We ran harmonic transition-state theory on RPBE//rev-vdW-DF2 on HCHO* → CH₂* + O* on the Mo/Si-terminated (110) surface of tetragonal MoSi₂ and found that its log10 k_fwd (s⁻¹) at 200 °C is 5.7, its log10 k_fwd (s⁻¹) at 300 °C is 7.1, its log10 k_fwd (s⁻¹) at 400 °C is 8.1, its log₁₀(k_−1/s⁻¹), reverse step, per site with θ = 1 for each reacting adsorbate, T = 300 °C is -1.3 and its log₁₀ of the surface reaction probability per collision from the gas phase at 300 °C is -1.7.

We ran harmonic transition-state theory on r²SCAN+rVV10//rev-vdW-DF2 on the bond-breaking step that turns adsorbed PH₂ into adsorbed PH plus hydrogen adatom on Al/Ni-terminated NiAl(110) (remark: the same calculation in rev-vdW-DF2 missed its lab check on barriers) and found that its log10 k_fwd (s⁻¹) at 200 °C is 10.9, its log10 k_fwd (s⁻¹) at 300 °C is 11.3, its log10 k_fwd (s⁻¹) at 400 °C is 11.6 and its log₁₀(k_−1/s⁻¹), reverse step, per site with θ = 1 for each reacting adsorbate, T = 300 °C is 5.1.

When the reaction MoH(Cp)* → Mo(Cp)* + H* on Mo(111) is calculated with harmonic transition-state theory on r²SCAN+rVV10//rev-vdW-DF2 (remark: the same calculation in rev-vdW-DF2 missed its lab check on barriers), the log10 k_fwd (s⁻¹) at 200 °C is 11.7, the log10 k_fwd (s⁻¹) at 300 °C is 12.0, the log10 k_fwd (s⁻¹) at 400 °C is 12.1 and the log₁₀(k_−1/s⁻¹), reverse step, per site with θ = 1 for each reacting adsorbate, T = 300 °C is 10.1.

When the reaction Rh(hfac)* + O* → Rh* + CF3C(O)2CHC(CF3)O* on Rh(111) (hfac: hexafluoroacetylacetonate) is calculated with harmonic transition-state theory on rev-vdW-DF2 (remark: this method missed its lab check on barriers; the saddle is only one stage's, and another may be higher; DFT didn't follow the whole path), the log10 k_fwd (s⁻¹ per site, unit coverages) at 200 °C is -3.0, the log10 k_fwd (s⁻¹ per site, unit coverages) at 300 °C is -0.3, the log10 k_fwd (s⁻¹ per site, unit coverages) at 400 °C is 1.7 and the log₁₀(k_−1/s⁻¹), reverse step, per site with θ = 1 for each reacting adsorbate, T = 300 °C is 8.4.

We ran harmonic transition-state theory on RPBE//rev-vdW-DF2 on the elementary step W(CH₃)₃(CH)* + * → W(CH₃)₂(CH)* + CH₃* on W(110) and found that its log10 k_fwd (s⁻¹) at 200 °C is 10.7, its log10 k_fwd (s⁻¹) at 300 °C is 11.1, its log10 k_fwd (s⁻¹) at 400 °C is 11.4 and its log₁₀(k_−1/s⁻¹), reverse step, per site with θ = 1 for each reacting adsorbate, T = 300 °C is 4.0.

We ran harmonic transition-state theory on r²SCAN+rVV10//rev-vdW-DF2 on Ir(CH₂CHCH₂)₂* + H* → Ir(CH₂CHCH₂)* + CH₃CHCH₂* on the Si-terminated IrSi(011) surface (b < a < c) (remark: the same calculation in rev-vdW-DF2 missed its lab check on barriers; the saddle is only one stage's, and another may be higher; DFT didn't follow the whole path) and found that its log10 k_fwd (s⁻¹ per site, unit coverages) at 200 °C is -0.1, its log10 k_fwd (s⁻¹ per site, unit coverages) at 300 °C is 2.5, its log10 k_fwd (s⁻¹ per site, unit coverages) at 400 °C is 4.3 and its log₁₀(k_−1/s⁻¹), reverse step, per site with θ = 1 for each reacting adsorbate, T = 300 °C is -0.8.

When splitting of chemisorbed Ir(PF₃) into a iridium adatom and adsorbed PF₃ on Ir(111) is calculated with harmonic transition-state theory on RPBE//rev-vdW-DF2, the log10 k_fwd (s⁻¹) at 200 °C is 3.6, the log10 k_fwd (s⁻¹) at 300 °C is 5.1, the log10 k_fwd (s⁻¹) at 400 °C is 6.2 and the log₁₀(k_−1/s⁻¹), reverse step, per site with θ = 1 for each reacting adsorbate, T = 300 °C is 7.3.

We ran harmonic transition-state theory on optB88-vdW//rev-vdW-DF2 on the reaction cyclo[CH2CH2CH2CH2CHCH]* → cyclo[CH2CH2CH2CHCHCH]* + H* on Al-terminated γ-TiAl(110) (remark: the same calculation in rev-vdW-DF2 missed its lab check on barriers) and found that its log10 k_fwd (s⁻¹) at 200 °C is 1.1, its log10 k_fwd (s⁻¹) at 300 °C is 3.1, its log10 k_fwd (s⁻¹) at 400 °C is 4.5, its log₁₀(k_−1/s⁻¹), reverse step, per site with θ = 1 for each reacting adsorbate, T = 300 °C is 2.0 and its log₁₀ of the surface reaction probability per collision from the gas phase at 300 °C is -7.6.

We ran harmonic transition-state theory on optB88-vdW//rev-vdW-DF2 on SiFI(ads) → SiF(ads) + I(ads) on Si-terminated Mo₃Si(110) (remark: the same calculation in rev-vdW-DF2 missed its lab check on barriers) and found that its log10 k_fwd (s⁻¹) at 200 °C is 10.7, its log10 k_fwd (s⁻¹) at 300 °C is 11.1, its log10 k_fwd (s⁻¹) at 400 °C is 11.3 and its log₁₀(k_−1/s⁻¹), reverse step, per site with θ = 1 for each reacting adsorbate, T = 300 °C is 10.7.

When the surface reaction Al(CH₃)₃F* + TiF₃* ⟶ Al(CH₃)₂F* + Ti(CH₃)F₃* on the Al-terminated Al₃Ti(110) slab is calculated with harmonic transition-state theory on optB88-vdW//rev-vdW-DF2 (remark: the same calculation in rev-vdW-DF2 missed its lab check on barriers), the log10 k_fwd (s⁻¹ per site, unit coverages) at 200 °C is 10.8, the log10 k_fwd (s⁻¹ per site, unit coverages) at 300 °C is 11.1, the log10 k_fwd (s⁻¹ per site, unit coverages) at 400 °C is 11.3 and the log₁₀(k_−1/s⁻¹), reverse step, per site with θ = 1 for each reacting adsorbate, T = 300 °C is 4.5.

When the reaction SiH2I2* → SiHI2* + H* on Si-terminated tetragonal WSi2(112) is calculated with harmonic transition-state theory on r²SCAN+rVV10//rev-vdW-DF2 (remark: the same calculation in rev-vdW-DF2 missed its lab check on barriers), the log10 k_fwd (s⁻¹) at 200 °C is 10.4, the log10 k_fwd (s⁻¹) at 300 °C is 10.8, the log10 k_fwd (s⁻¹) at 400 °C is 11.1, the log₁₀(k_−1/s⁻¹), reverse step, per site with θ = 1 for each reacting adsorbate, T = 300 °C is -1.8 and the log₁₀ of the surface reaction probability per collision from the gas phase at 300 °C is -0.7.

We ran harmonic transition-state theory on RPBE//rev-vdW-DF2 on the loss of one H atom from adsorbed SiH₂CH₃ to the Cu(111) surface, leaving SiHCH₃* and H* and found that its log10 k_fwd (s⁻¹) at 200 °C is 10.0, its log10 k_fwd (s⁻¹) at 300 °C is 10.5, its log10 k_fwd (s⁻¹) at 400 °C is 10.9 and its log₁₀(k_−1/s⁻¹), reverse step, per site with θ = 1 for each reacting adsorbate, T = 300 °C is 10.9.